- cobalt disilicide (CoSi2) [Fm-3m, cubic], Ta at the Si position: DFT (r2SCAN) (remark: not checked against measurements) E_f − E_f,min for Ta sites, Co-rich limit bounded by zero native defect formation energy 0.03 eV, E_f − E_f,min for Ta sites, Si-rich limit bounded by zero native defect formation energy 0.50 eV, ΔEf relative to the most stable Ta site (midpoint chemical potentials) 0.26 eV
- ruthenium aluminide (RuAl) [Pm-3m, cubic], Ta at the Ru position: DFT (PBEsol) (remark: not checked against measurements) E_f − E_f,min for Ta sites, Ru-rich limit bounded by zero native defect formation energy 3.26 eV, E_f − E_f,min for Ta sites, Al-rich limit bounded by zero native defect formation energy 0.99 eV, ΔEf relative to the most stable Ta site (midpoint chemical potentials) 2.12 eV
- titanium disilicide (TiSi2) [Fddd, orthorhombic], Ta at the Ti position, with a the shortest axis and c the longest: RPBE (remark: not checked against measurements) E_f − E_f,min for Ta sites, Ti-rich limit bounded by zero native defect formation energy 0.00 eV, E_f − E_f,min for Ta sites, Si-rich limit bounded by zero native defect formation energy 0.00 eV, ΔEf relative to the most stable Ta site (midpoint chemical potentials) 0.00 eV